| formula | case | functional | remark | segregation energy at the most favorable segregation site, referenced to the lowest-energy bulk Rh site (negative means segregation is favorable) [eV] |
|---|---|---|---|---|
| Zn at the Σ11 (113)[1-10] symmetric tilt grain boundary in fcc Rh | 1.19 solute atoms per nm² | PBEsol | the same calculation in r2SCAN missed its lab check | -0.16 |